When the reaction B-O + H2O → B-OH + H-O of one molecule with one B-O bond in borophosphosilicate glass with three B and two P to 14 Si (modelled as Si28B6P4O75) (at one 1.37 Å bond picked as typical, with the attacked B bonded to 3 O, and the leaving O to 1 B and 1 Si at an angle of 138° to the bond) is calculated with r²SCAN+rVV10 (remark: the glass is a bond-switching model), the change in zero-point energy on forming the prereaction complex from the gas-phase molecule and the empty glass is 0.10 eV, the zero-point energy (ZPE) contribution to the transition state energy, referenced to the isolated molecule and the empty glass is -0.01 eV and the zero-point energy correction to the reaction energy (relative to the free gas and the empty glass) is 0.11 eV. When the reaction Si-CH3 + H2O → Si-OH + CH4 of one molecule with one Si-CH3 bond in OSG (SiCOH) with one methyl group per three Si atoms (modeled as Si30C10O55H30) (at one 1.83 Å bond picked for a low transition state, with the attacked Si bonded to 3 O and 1 C, and the leaving C to 3 H and 1 Si at angles of 109°, 111° and 113° to the bond) is calculated with r²SCAN+rVV10 (remark: the glass is a bond-switching model), the change in zero-point energy on forming the prereaction complex from the gas-phase molecule and the empty glass is 0.07 eV, the zero-point energy (ZPE) contribution to the transition state energy, referenced to the isolated molecule and the empty glass is -0.02 eV and the ZPE correction to the reaction energy (relative to the free gas and the empty glass, by-product removed to the gas phase) is 0.03 eV. When the reaction Si-H + HBr → Si-Br + H2 of one molecule with one Si-H bond in hydrogenated amorphous silicon carbonitride (a-SiCN:H, 39 at.% H, Si36N22C28H54 cell) (at one 1.47 Å bond picked as typical, with the attacked Si bonded to 1 H and 3 N, and the leaving H to 1 Si) is calculated with r²SCAN+rVV10 (remark: the glass is a bond-switching model), the change in zero-point energy on forming the prereaction complex from the gas-phase molecule and the empty glass is 0.04 eV, the zero-point energy (ZPE) contribution to the transition state energy, referenced to the isolated molecule and the empty glass is 0.01 eV and the ZPE correction to the reaction energy (relative to the free gas and the empty glass, by-product removed to the gas phase) is -0.11 eV. We ran r²SCAN+rVV10 on the reaction Si-O + CH3OH → Si-OCH3 + H-O of one molecule with one Si-O bond in organosilica glass (SiCOH) with Si:CH3 = 3:2 (model composition Si27C18O45H54) (at one 1.62 Å bond picked as typical, with the attacked Si bonded to 4 O, and the leaving O to 2 Si at an angle of 145° to the bond) (remark: the glass is a bond-switching model) and found that its change in zero-point energy on forming the prereaction complex from the gas-phase molecule and the empty glass is 0.05 eV, its zero-point energy (ZPE) contribution to the transition state energy, referenced to the isolated molecule and the empty glass is -0.02 eV and its zero-point energy correction to the reaction energy (relative to the free gas and the empty glass) is 0.06 eV.